Relaxed structures from a DFT study of Pd on Ga's site in GaAs (F-43m)

They can include metastable forms and reference structures, such as a clean host or a free molecule. Learned potentials proposed many of the starting structures, and made any amorphous part.

A periodic cell (As128Ga127Pd, net moment 1 μB), relaxed in r2SCAN:
256
Lattice="-11.3357 11.3357 11.3357 11.3357 -11.3357 11.3357 11.3357 11.3357 -11.3357" pbc="T T T"
As 9.923 9.923 -7.126
Ga 5.669 5.669 -5.668
Ga 8.508 8.509 -5.693
As 7.096 4.258 -4.256
As 12.751 4.261 -4.262
As 4.258 7.097 -4.256
As 9.924 7.095 -4.268
As 7.095 9.924 -4.268
As 4.261 12.751 -4.263
Ga 5.685 2.845 -2.834
Ga 11.336 2.843 -2.839
Ga 16.995 2.837 -2.831
Ga 2.845 5.685 -2.834
Ga 8.512 5.68 -2.842
Ga 14.165 5.677 -2.841
Ga 5.679 8.513 -2.842
Ga 11.339 8.509 -2.846
Ga 2.843 11.336 -2.839
Ga 8.509 11.339 -2.846
Ga 5.676 14.165 -2.842
Ga 2.837 16.995 -2.831
As 7.094 1.422 -1.416
As 12.75 1.424 -1.418
As 18.406 1.421 -1.411
As 4.323 4.323 -1.431
As 9.924 4.261 -1.419
As 15.578 4.259 -1.419
As 1.421 7.095 -1.417
As 7.117 7.117 -1.424
As 12.75 7.093 -1.421
As 4.261 9.924 -1.419
As 9.928 9.928 -1.424
As 1.423 12.751 -1.418
As 7.092 12.751 -1.421
As 4.259 15.578 -1.419
As 1.421 18.405 -1.411
As 1.515 1.517 -1.301
Ga 5.678 0.005 0.002
Ga 11.336 0 -0.002
Ga 8.508 2.843 -0.001
Ga 14.164 2.842 0.002
Ga 2.939 2.94 0.005
Ga 0.005 5.679 0.002
Ga 5.714 5.715 0.004
Ga 11.337 5.678 0.002
Ga 2.842 8.509 -0.001
Ga 8.522 8.522 0.003
Ga 0 11.336 -0.002
Ga 5.678 11.337 0.002
Ga 2.842 14.165 0.002
As 4.274 1.439 1.413
As 9.922 1.421 1.417
As 15.579 1.42 1.415
As 1.438 4.275 1.413
As 7.099 4.264 1.42
As 12.751 4.261 1.423
As 4.263 7.099 1.419
As 9.925 7.095 1.425
As 1.421 9.922 1.417
As 7.095 9.926 1.424
As 4.261 12.751 1.423
As 1.42 15.579 1.415
Ga 11.335 -2.839 2.837
Ga 2.81 0.002 2.762
Ga 8.507 -0.001 2.831
Ga 14.165 0.002 2.831
Ga 19.863 -0.001 2.761
Ga 0.002 2.81 2.761
Ga 5.685 2.841 2.838
Ga 11.336 2.84 2.837
Ga 17 2.836 2.829
Ga 2.841 5.686 2.838
Ga 8.51 5.676 2.841
Ga 14.165 5.678 2.845
Ga -0.001 8.507 2.831
Ga 5.676 8.511 2.841
Ga 2.839 11.337 2.837
Ga 0.001 14.165 2.831
Ga 5.678 14.165 2.845
Ga 2.836 17 2.829
Ga -0.002 19.862 2.762
Ga 11.337 8.509 2.85
Ga 8.508 11.337 2.85
As 4.234 -1.411 4.214
As 15.579 -1.415 4.249
As 1.414 1.414 4.21
As 7.093 1.416 4.249
As 18.438 1.411 4.213
As -1.411 4.235 4.214
As 4.254 4.254 4.245
As 1.416 7.093 4.249
As -1.415 15.579 4.249
As 1.412 18.437 4.214
As 7.086 -4.253 4.252
As 12.75 -4.255 4.26
As 9.921 -1.417 4.251
As 12.751 1.418 4.251
As 9.921 4.256 4.26
As 15.585 4.253 4.252
As -4.253 7.087 4.252
As 7.088 7.089 4.259
As 12.752 7.096 4.274
As -1.418 9.921 4.251
As 4.256 9.921 4.26
As 9.923 9.923 4.274
As -4.256 12.751 4.26
As 1.418 12.751 4.251
As 7.096 12.752 4.274
As 4.253 15.585 4.252
Ga 2.829 -2.828 5.643
Ga 0 0 5.635
Ga 5.655 0 5.646
Ga 17.016 0.001 5.646
Ga -2.828 2.829 5.642
Ga 2.827 2.828 5.642
Ga 0 5.656 5.646
Ga 0 17.016 5.647
Ga 5.669 -5.668 5.669
Ga 11.336 -5.672 5.684
Ga 8.501 -2.832 5.666
Ga 14.167 -2.83 5.669
Ga 11.336 0 5.668
Ga 8.505 2.831 5.669
Ga 14.171 2.833 5.666
Ga -5.669 5.669 5.668
Ga 5.667 5.667 5.667
Ga 11.336 5.673 5.684
Ga -2.832 8.501 5.666
Ga 2.83 8.505 5.669
Ga 8.502 8.502 5.684
Ga -5.673 11.336 5.684
Ga 0 11.336 5.668
Ga 5.673 11.336 5.683
Ga -2.83 14.167 5.669
Ga 2.832 14.171 5.666
As 7.084 -7.083 7.094
As 12.759 -7.086 7.107
As 4.245 -4.244 7.072
As 9.917 -4.245 7.088
As 1.414 -1.414 7.064
As 7.074 -1.415 7.073
As 12.752 -1.414 7.087
As -1.414 1.414 7.064
As 4.241 1.413 7.068
As 9.919 1.415 7.087
As -4.244 4.245 7.071
As 1.412 4.242 7.068
As 7.078 4.24 7.08
As 12.754 4.246 7.088
As -7.083 7.084 7.094
As -1.415 7.075 7.073
As 4.239 7.078 7.08
As 9.913 7.087 7.107
As -4.246 9.918 7.088
As 1.414 9.919 7.087
As 7.086 9.913 7.107
As -7.087 12.759 7.108
As -1.414 12.753 7.087
As 4.246 12.754 7.088
Ga 8.499 -5.659 8.504
Ga 5.659 -2.829 8.494
Ga 11.335 -2.829 8.504
Ga 2.827 -0.002 8.49
Ga 8.493 0 8.497
Ga -0.003 2.828 8.49
Ga 5.656 2.824 8.494
Ga 11.336 2.83 8.505
Ga -2.829 5.66 8.494
Ga 2.823 5.657 8.494
Ga 8.491 5.651 8.501
Ga -5.659 8.499 8.504
Ga 0 8.494 8.497
Ga 5.651 8.491 8.501
Ga -2.829 11.335 8.505
Ga 2.829 11.337 8.505
Ga 11.364 -8.508 8.566
Ga 11.307 8.509 8.567
Ga 8.509 11.307 8.567
Ga -8.51 11.364 8.568
As 9.915 -7.069 9.925
As 7.077 -4.242 9.917
As 4.243 -1.414 9.915
As 9.912 -1.414 9.918
As 1.408 1.408 9.912
As 7.075 1.413 9.916
As -1.415 4.244 9.914
As 4.219 4.219 9.912
As 9.914 4.242 9.919
As 7.013 7.013 9.905
As -4.242 7.077 9.916
As 1.412 7.075 9.916
As -7.069 9.916 9.925
As -1.415 9.913 9.918
As 4.241 9.915 9.919
As 9.821 9.821 10.034
Ga 8.489 -8.488 11.327
Ga 5.657 -5.657 11.332
Ga 2.828 -2.827 11.336
Ga 8.494 -2.828 11.338
Ga 0 0 11.338
Ga 5.658 -0.001 11.337
Ga -2.828 2.828 11.336
Ga 2.814 2.815 11.339
Ga 8.493 2.828 11.335
Ga 5.621 5.622 11.34
Ga -5.657 5.657 11.332
Ga -0.001 5.658 11.337
Ga 11.331 5.658 11.338
Ga 8.397 8.397 11.34
Ga -8.487 8.487 11.327
Ga -2.829 8.494 11.338
Ga 2.827 8.494 11.335
Ga 5.657 11.331 11.337
As 9.949 -9.947 12.64
As -9.946 9.946 12.641
As 9.898 7.062 12.748
As 7.062 9.898 12.748
As 7.073 -7.073 12.752
As 4.243 -4.243 12.758
As 9.916 -4.243 12.751
As 1.414 -1.414 12.762
As 7.075 -1.414 12.758
As -1.414 1.415 12.761
As 4.241 1.411 12.76
As 9.915 1.414 12.753
As -4.243 4.243 12.758
As 1.41 4.241 12.76
As 7.072 4.237 12.755
As -7.072 7.073 12.753
As -1.415 7.075 12.758
As 4.237 7.073 12.755
As -4.243 9.916 12.751
As 1.414 9.915 12.753
Ga 8.5 -5.664 14.164
Ga 5.658 -2.829 14.181
Ga 2.828 -0.001 14.186
Ga 8.496 0 14.173
Ga -0.001 2.828 14.186
Ga 5.66 2.826 14.177
Ga -2.829 5.658 14.181
Ga 2.825 5.661 14.177
Ga 8.495 5.651 14.173
Ga -5.664 8.5 14.165
Ga 5.651 8.495 14.173
As 4.24 -1.416 15.609
As 1.413 1.413 15.61
As -1.416 4.24 15.609
As 4.248 4.248 15.594
As 7.082 7.082 15.58
Ga 2.819 -2.818 17.046
Ga 0 0 17.043
Ga -2.819 2.819 17.045
Ga 2.834 2.834 17.02
As 1.403 -1.403 18.487
As -1.403 1.403 18.487
Pd 0.002 -0.001 22.482

A periodic cell (As128Ga127Pd, net moment 1 μB), relaxed in HSE06:
256
Lattice="-11.3671 11.3671 11.3671 11.3671 -11.3671 11.3671 11.3671 11.3671 -11.3671" pbc="T T T"
As 9.949 9.95 -7.145
Ga 5.684 5.684 -5.682
Ga 8.531 8.531 -5.708
As 7.116 4.269 -4.267
As 12.785 4.275 -4.276
As 4.269 7.116 -4.267
As 9.951 7.115 -4.279
As 7.114 9.951 -4.279
As 4.275 12.786 -4.276
Ga 11.37 8.532 -2.853
Ga 8.532 11.37 -2.853
Ga 17.04 2.845 -2.84
Ga 5.701 2.852 -2.841
Ga 11.367 2.852 -2.847
Ga 2.852 5.701 -2.841
Ga 8.536 5.695 -2.849
Ga 14.204 5.693 -2.85
Ga 5.695 8.536 -2.849
Ga 2.851 11.368 -2.847
Ga 5.692 14.204 -2.85
Ga 2.845 17.041 -2.84
As 7.115 1.426 -1.42
As 12.785 1.428 -1.421
As 18.453 1.424 -1.415
As 4.336 4.336 -1.435
As 9.951 4.273 -1.423
As 15.621 4.271 -1.423
As 1.425 7.115 -1.42
As 7.136 7.137 -1.427
As 12.786 7.112 -1.425
As 4.273 9.952 -1.423
As 9.955 9.956 -1.427
As 1.428 12.785 -1.421
As 7.112 12.786 -1.425
As 4.271 15.621 -1.423
As 1.423 18.453 -1.415
As 1.528 1.529 -1.29
Ga 5.696 0.005 0.002
Ga 11.367 0 -0.001
Ga 8.533 2.85 0
Ga 14.203 2.85 0.003
Ga 2.957 2.957 0.016
Ga 0.004 5.696 0.002
Ga 5.731 5.731 0.006
Ga 11.368 5.694 0.003
Ga 2.85 8.533 0
Ga 8.545 8.545 0.005
Ga 0 11.367 -0.001
Ga 5.693 11.369 0.003
Ga 2.85 14.203 0.003
As 4.29 1.443 1.419
As 9.949 1.425 1.421
As 15.621 1.423 1.42
As 1.443 4.291 1.419
As 7.119 4.276 1.425
As 12.786 4.273 1.428
As 4.275 7.119 1.424
As 9.953 7.115 1.43
As 1.425 9.95 1.422
As 7.115 9.953 1.43
As 4.273 12.786 1.428
As 1.423 15.621 1.42
Ga 11.366 -2.848 2.846
Ga 17.03 -2.85 2.849
Ga 2.813 0.007 2.764
Ga 8.531 -0.001 2.84
Ga 14.203 0.001 2.84
Ga 19.92 -0.007 2.764
Ga 0.006 2.813 2.764
Ga 5.703 2.85 2.849
Ga 11.367 2.848 2.846
Ga 17.048 2.842 2.836
Ga 2.849 5.704 2.849
Ga -0.002 8.531 2.84
Ga -2.849 11.366 2.846
Ga 2.848 11.368 2.846
Ga 0.001 14.203 2.84
Ga -2.85 17.03 2.849
Ga 2.842 17.048 2.836
Ga -0.007 19.921 2.764
Ga 8.534 5.692 2.851
Ga 14.205 5.693 2.854
Ga 5.691 8.535 2.851
Ga 11.368 8.532 2.86
Ga 8.532 11.369 2.86
Ga 5.693 14.205 2.854
As 4.24 -1.413 4.22
As 1.417 1.417 4.222
As 18.493 1.413 4.22
As -1.414 4.241 4.22
As 1.413 18.493 4.22
As 7.104 -4.264 4.263
As 12.785 -4.269 4.274
As 9.948 -1.422 4.263
As 15.62 -1.419 4.263
As 7.113 1.419 4.263
As 12.785 1.422 4.263
As 4.266 4.267 4.258
As 9.949 4.269 4.274
As 15.629 4.264 4.263
As -4.264 7.104 4.263
As 1.419 7.114 4.263
As 7.108 7.108 4.272
As 12.788 7.116 4.287
As -1.422 9.948 4.263
As 4.268 9.949 4.274
As 9.95 9.951 4.288
As -4.269 12.785 4.274
As 1.421 12.786 4.263
As 7.115 12.788 4.287
As -1.42 15.621 4.263
As 4.263 15.63 4.263
Ga 5.683 -5.684 5.684
Ga 11.366 -5.69 5.701
Ga 2.835 -2.836 5.656
Ga 8.523 -2.84 5.682
Ga 14.205 -2.838 5.686
Ga 0 0 5.652
Ga 5.668 -0.001 5.66
Ga 11.367 0 5.685
Ga 17.066 0.001 5.66
Ga -2.836 2.836 5.656
Ga 2.835 2.836 5.659
Ga 8.528 2.838 5.686
Ga 14.21 2.84 5.682
Ga -5.684 5.684 5.684
Ga -0.001 5.668 5.66
Ga 5.682 5.683 5.685
Ga 11.367 5.69 5.701
Ga -2.84 8.523 5.682
Ga 2.838 8.529 5.686
Ga 8.525 8.525 5.701
Ga -5.69 11.367 5.701
Ga 0 11.367 5.685
Ga 5.689 11.367 5.701
Ga -2.839 14.205 5.686
Ga 2.839 14.211 5.682
Ga 0 17.066 5.66
As 7.102 -7.102 7.114
As 12.794 -7.108 7.13
As 4.255 -4.255 7.09
As 9.944 -4.257 7.107
As 1.417 -1.418 7.084
As 7.091 -1.419 7.092
As 12.787 -1.418 7.107
As -1.418 1.418 7.084
As 4.252 1.416 7.088
As 9.946 1.418 7.108
As -4.256 4.255 7.09
As 1.415 4.252 7.088
As 7.097 4.251 7.1
As 12.789 4.257 7.107
As -7.103 7.102 7.114
As -1.419 7.092 7.092
As 4.25 7.098 7.1
As 9.94 7.108 7.13
As -4.257 9.944 7.107
As 1.417 9.947 7.108
As 7.107 9.94 7.13
As -7.108 12.794 7.13
As -1.418 12.788 7.108
As 4.256 12.79 7.107
Ga 8.521 -5.674 8.527
Ga 5.674 -2.837 8.518
Ga 11.365 -2.836 8.529
Ga 2.834 -0.003 8.514
Ga 8.515 -0.001 8.52
Ga -0.004 2.835 8.514
Ga 5.671 2.831 8.518
Ga 11.368 2.836 8.529
Ga -2.837 5.674 8.518
Ga 2.83 5.672 8.518
Ga 8.514 5.666 8.526
Ga -5.674 8.522 8.527
Ga -0.001 8.515 8.52
Ga 5.665 8.515 8.526
Ga -2.837 11.365 8.529
Ga 2.836 11.369 8.529
Ga 11.395 -8.532 8.595
Ga 11.338 8.532 8.595
Ga 8.532 11.338 8.595
Ga -8.533 11.396 8.595
As 7.096 -4.254 9.944
As 4.254 -1.419 9.943
As 9.938 -1.418 9.946
As 1.411 1.411 9.94
As 7.093 1.415 9.945
As 4.23 4.23 9.94
As -1.419 4.255 9.943
As 9.941 4.252 9.947
As 7.03 7.031 9.932
As -4.255 7.096 9.944
As 1.415 7.094 9.945
As -1.418 9.939 9.946
As 4.251 9.941 9.947
As 9.943 -7.086 9.952
As -7.087 9.943 9.952
As 9.838 9.838 10.076
Ga 8.512 -8.512 11.352
Ga 5.674 -5.675 11.364
Ga 2.836 -2.836 11.369
Ga 8.516 -2.836 11.37
Ga 0 0 11.371
Ga 5.673 -0.002 11.37
Ga -2.837 2.836 11.369
Ga 2.821 2.822 11.372
Ga 8.516 2.834 11.367
Ga 5.635 5.636 11.373
Ga -5.675 5.675 11.364
Ga -0.002 5.673 11.37
Ga 11.362 5.671 11.369
Ga 8.409 8.41 11.383
Ga -8.513 8.512 11.352
Ga -2.837 8.517 11.37
Ga 2.834 8.517 11.367
Ga 5.67 11.362 11.369
As 9.982 -9.982 12.661
As -9.983 9.982 12.661
As 7.096 -7.096 12.787
As 4.256 -4.256 12.794
As 9.943 -4.254 12.787
As 1.418 -1.419 12.798
As 7.093 -1.419 12.795
As -1.419 1.419 12.798
As 4.252 1.414 12.797
As 9.941 1.417 12.789
As 7.091 4.248 12.792
As -4.257 4.256 12.794
As 1.413 4.252 12.797
As -7.097 7.096 12.787
As -1.42 7.094 12.795
As 4.247 7.091 12.792
As 9.923 7.076 12.786
As -4.255 9.944 12.787
As 1.417 9.942 12.789
As 7.076 9.924 12.786
Ga 8.524 -5.681 14.203
Ga 5.673 -2.838 14.221
Ga 2.835 -0.001 14.227
Ga -0.002 2.835 14.227
Ga 5.675 2.832 14.218
Ga -2.839 5.674 14.221
Ga 2.832 5.675 14.218
Ga -5.682 8.525 14.203
As 4.258 4.259 15.639
As 7.1 7.1 15.625
As 4.251 -1.421 15.654
As 1.416 1.416 15.655
As -1.422 4.251 15.654
Ga 2.826 -2.826 17.095
Ga -0.001 0 17.093
Ga -2.827 2.826 17.095
Ga 2.841 2.842 17.069
As 1.406 -1.406 18.542
As -1.407 1.406 18.542
Pd -0.001 0 22.508

A periodic cell (As128Ga127Pd, net moment 3 μB), relaxed in HSE06:
256
Lattice="-11.3671 11.3671 11.3671 11.3671 -11.3671 11.3671 11.3671 11.3671 -11.3671" pbc="T T T"
Ga 11.368 8.528 -8.528
Ga 8.528 11.369 -8.528
As 7.105 7.105 -7.105
As 12.789 7.102 -7.102
As 9.946 9.947 -7.106
As 7.102 12.79 -7.102
Ga 5.684 5.684 -5.684
Ga 11.365 5.682 -5.682
Ga 8.526 8.526 -5.685
Ga 5.682 11.366 -5.682
As 7.105 4.263 -4.263
As 12.788 4.262 -4.262
As 4.263 7.105 -4.263
As 9.946 7.105 -4.263
As 7.104 9.946 -4.263
As 4.261 12.788 -4.262
Ga 5.683 2.842 -2.842
Ga 11.366 2.841 -2.841
Ga 17.051 2.841 -2.841
Ga 2.842 5.684 -2.842
Ga 8.525 5.684 -2.842
Ga 14.208 5.683 -2.841
Ga 5.683 8.525 -2.842
Ga 11.367 8.526 -2.842
Ga 2.841 11.367 -2.841
Ga 8.525 11.367 -2.842
Ga 5.683 14.209 -2.841
Ga 2.84 17.052 -2.841
As 1.419 1.42 -1.42
As 7.103 1.421 -1.421
As 12.788 1.421 -1.42
As 18.473 1.421 -1.421
As 4.264 4.265 -1.423
As 9.946 4.263 -1.421
As 15.629 4.262 -1.421
As 1.42 7.104 -1.42
As 7.105 7.105 -1.421
As 12.787 7.104 -1.421
As 4.262 9.946 -1.421
As 9.946 9.946 -1.421
As 1.42 12.789 -1.42
As 7.104 12.788 -1.421
As 4.262 15.63 -1.421
As 1.42 18.474 -1.421
Pd 0 0.001 0
Ga 5.68 0 0
Ga 11.366 0 0
Ga 17.052 0 0
Ga 2.839 2.839 -0.001
Ga 8.524 2.841 0
Ga 14.209 2.842 0.001
Ga 0 5.681 0
Ga 5.684 5.685 0.002
Ga 11.366 5.684 0
Ga 2.841 8.525 0
Ga 8.525 8.526 0.001
Ga -0.001 11.367 0
Ga 5.683 11.367 0
Ga 2.841 14.209 0.001
Ga 0 17.054 0
As 1.419 -1.42 1.419
As 7.103 -1.42 1.421
As 12.788 -1.421 1.421
As 18.473 -1.42 1.421
As -1.42 1.42 1.419
As 4.26 1.421 1.421
As 9.945 1.421 1.421
As 15.629 1.421 1.421
As 1.42 4.26 1.421
As 7.104 4.262 1.421
As 12.787 4.263 1.421
As -1.421 7.104 1.421
As 4.262 7.104 1.421
As 9.945 7.104 1.421
As 1.42 9.945 1.421
As 7.104 9.946 1.421
As -1.421 12.788 1.421
As 4.262 12.788 1.421
As 1.42 15.63 1.421
As -1.421 18.474 1.421
Ga 5.683 -2.842 2.842
Ga 11.366 -2.841 2.842
Ga 17.051 -2.841 2.841
Ga 2.839 -0.002 2.839
Ga 8.524 -0.001 2.842
Ga 14.209 0 2.842
Ga -0.002 2.839 2.839
Ga 5.682 2.841 2.842
Ga 11.367 2.841 2.841
Ga 17.05 2.842 2.842
Ga -2.842 5.684 2.842
Ga 2.841 5.682 2.841
Ga 8.525 5.683 2.842
Ga 14.208 5.684 2.842
Ga -0.001 8.524 2.842
Ga 5.683 8.525 2.842
Ga 11.366 8.526 2.842
Ga -2.842 11.366 2.841
Ga 2.841 11.367 2.841
Ga 8.525 11.367 2.843
Ga 0 14.209 2.842
Ga 5.683 14.209 2.842
Ga -2.841 17.052 2.841
Ga 2.841 17.05 2.842
As 7.104 -4.263 4.263
As 12.788 -4.262 4.262
As 4.264 -1.423 4.265
As 9.946 -1.421 4.263
As 15.629 -1.421 4.262
As 1.421 1.42 4.261
As 7.104 1.421 4.263
As 12.787 1.421 4.263
As -1.423 4.265 4.265
As 4.262 4.262 4.263
As 9.945 4.262 4.262
As 15.629 4.263 4.263
As -4.264 7.105 4.263
As 1.421 7.104 4.263
As 7.103 7.104 4.263
As 12.787 7.105 4.263
As -1.421 9.946 4.263
As 4.261 9.946 4.262
As 9.946 9.947 4.264
As -4.262 12.788 4.262
As 1.42 12.788 4.263
As 7.104 12.788 4.263
As -1.422 15.63 4.262
As 4.263 15.629 4.264
Ga 5.683 -5.684 5.684
Ga 11.365 -5.682 5.683
Ga 2.841 -2.842 5.684
Ga 8.525 -2.842 5.684
Ga 14.208 -2.841 5.684
Ga 0 0 5.681
Ga 5.684 0.001 5.685
Ga 11.366 0 5.684
Ga -2.843 2.842 5.684
Ga 2.841 2.841 5.683
Ga 8.525 2.842 5.684
Ga 14.208 2.842 5.684
Ga -5.685 5.684 5.684
Ga 0.001 5.685 5.685
Ga 5.683 5.683 5.683
Ga 11.368 5.683 5.683
Ga -2.842 8.525 5.684
Ga 2.841 8.525 5.684
Ga 8.525 8.525 5.684
Ga -5.683 11.366 5.682
Ga -0.001 11.367 5.684
Ga 5.682 11.369 5.683
Ga -2.842 14.209 5.684
Ga 2.841 14.208 5.684
As 7.104 -7.105 7.105
As 12.789 -7.102 7.102
As 4.262 -4.263 7.105
As 9.945 -4.263 7.105
As 1.42 -1.421 7.104
As 7.105 -1.421 7.106
As 12.787 -1.421 7.105
As -1.421 1.42 7.104
As 4.262 1.421 7.105
As 9.946 1.421 7.105
As -4.264 4.263 7.105
As 1.42 4.262 7.105
As 7.103 4.262 7.104
As 12.787 4.263 7.105
As -7.106 7.105 7.105
As -1.422 7.105 7.105
As 4.262 7.104 7.104
As 9.944 7.103 7.103
As -4.263 9.946 7.105
As 1.42 9.946 7.105
As 7.102 9.945 7.103
As -7.103 12.79 7.102
As -1.422 12.788 7.105
As 4.262 12.788 7.105
Ga 11.368 -8.528 8.528
Ga 8.526 -5.685 8.527
Ga 5.683 -2.842 8.526
Ga 11.367 -2.843 8.526
Ga 2.841 -0.001 8.525
Ga 8.525 0 8.526
Ga -0.001 2.841 8.525
Ga 5.683 2.841 8.526
Ga 11.366 2.842 8.526
Ga -2.842 5.683 8.526
Ga 2.841 5.683 8.526
Ga 8.525 5.683 8.525
Ga -5.685 8.526 8.526
Ga 0 8.526 8.526
Ga 5.683 8.525 8.525
Ga 11.365 8.529 8.528
Ga -8.528 11.369 8.528
Ga -2.843 11.368 8.526
Ga 2.842 11.367 8.526
Ga 8.528 11.365 8.529
As 9.946 -7.107 9.947
As 7.104 -4.263 9.946
As 4.262 -1.421 9.947
As 9.946 -1.422 9.947
As 1.42 1.421 9.946
As 7.104 1.421 9.947
As -1.421 4.263 9.946
As 4.262 4.262 9.946
As 9.946 4.264 9.947
As -4.263 7.105 9.946
As 1.42 7.104 9.946
As 7.102 7.103 9.944
As -7.107 9.947 9.946
As -1.422 9.946 9.947
As 4.263 9.947 9.947
As 9.947 9.948 9.948
Ga 8.527 -8.528 11.369
Ga 5.682 -5.682 11.366
Ga 2.84 -2.841 11.367
Ga 8.525 -2.843 11.368
Ga -0.001 0 11.367
Ga 5.683 0 11.367
Ga -2.842 2.841 11.367
Ga 2.841 2.841 11.368
Ga 8.525 2.842 11.367
Ga -5.683 5.682 11.366
Ga -0.001 5.684 11.367
Ga 5.682 5.683 11.369
Ga -8.528 8.529 11.368
Ga -2.843 8.526 11.368
Ga 2.842 8.526 11.367
Ga 8.527 8.529 11.366
As 7.102 -7.102 12.79
As 4.261 -4.262 12.789
As 1.42 -1.421 12.789
As 7.104 -1.421 12.788
As -1.421 1.421 12.789
As 4.262 1.421 12.788
As -4.263 4.262 12.789
As 1.42 4.263 12.788
As 7.104 4.263 12.788
As -7.103 7.102 12.79
As -1.421 7.104 12.788
As 4.262 7.105 12.788
Ga 5.683 -2.842 14.209
Ga 2.841 0.001 14.209
Ga 0 2.842 14.21
Ga 5.683 2.842 14.209
Ga -2.842 5.683 14.209
Ga 2.841 5.684 14.209
As 4.262 -1.421 15.63
As 1.42 1.421 15.63
As -1.421 4.262 15.63
As 4.263 4.263 15.629
Ga 2.841 -2.841 17.052
Ga 0 0 17.053
Ga -2.842 2.841 17.052
Ga 2.842 2.842 17.05
As 1.421 -1.42 18.473
As -1.421 1.421 18.473
